Computed values

According to r2SCAN+rVV10, the band of the O-H stretch of OH bonded to Si (the lower in wavenumber of 2 such; 2 modes per cell) at the reacting site after the step O-HfCl3* + Me2NNH2 → O-HfCl2(NHNMe2)* + HCl (earlier: HfCl4 binds at O-H and loses Cl as HCl) on α-cristobalite SiO2(101) with 4.9 single silanols per nm² (1.6 nm² cell) (remark: the product may have lower forms) has a d_avg of the bonds involved in the stretching mode of 0.962 Å and a k∥ (Cartesian, interatomic, along the bond) of 49.6 eV/Å². At the harmonic transition-state theory on RPBE//rev-vdW-DF2 level, the reaction (CH3)3CNH2* → (CH3)3CNH* + H* on Mo(110) precovered with 1.1 PhMe per nm² (1.75 nm² cell) (remark: any barrier to entering the layer is left out; may be too fast, as any rise to the separated fragments isn't counted) shows a log10 γ (reaction probability per gas-phase collision with the surface, no blocking by the layer, 300 °C) of -9.7.